Simulation summary

crystal	space group	method	remark	ΔH_mix relative to SrTiO3 (I4/mcm) and CaTiO3 (I4/mcm) [meV/atom]
tetragonal SrCaTi2O6	I-42m, tetragonal	GGA-PBE	doubtful: the cell and its end members may not have kept one structure	6.383